Calculated properties

Q: What does r²SCAN give for hexagonal As1 La3 Tl1 [P63/mmc, no. 194]?
A: The formation energy per atom is -0.88 eV per atom.

Task: estimate the HSE result for half-Heusler LiZnAs [F-43m, no. 216].
Answer: formation energy per atom -0.62 eV per atom

Q: What does r²SCAN give for hexagonal Ir1 Lu5 Sb3 [P63/mcm, no. 193]?
A: The theoretical density is 10.96 g/cc, the energy relative to the most stable decomposition products is 162 meV atom⁻¹, the cohesive energy of the solid is 4.98 eV per atom and the density of states at the Fermi level is 0.55 per eV per atom.

Task: estimate the r²SCAN+rVV10 result for La3YTe6 [R-3c].
Answer: volume 33.3 A^3/atom

Q: What does r²SCAN+rVV10 give for K2PdI5 [P4/mcc]?
A: The total magnetic moment per atom is 0.00 μB/atom.

In experiments on Fe3(PO4)2 (sarcopside, P21/c), the density is 3.94 g/cm³ (calculated from X-ray cell).
Q: What does r²SCAN+U give for Fe3(PO4)2 [Pbca]?
A: The theoretical density is 3.56 g/cc and the energy relative to the most stable decomposition products is 57 meV atom⁻¹.

Task: estimate the r²SCAN result for orthorhombic B12 Be2 V1 Y3 [Pbam, no. 55].
Answer: total magnetic moment per atom 0.00 μB/atom

Q: What does r²SCAN give for C14 ZrAl2 [P63/mmc, no. 194]?
A: The total magnetic moment per atom is 0.00 μB/atom.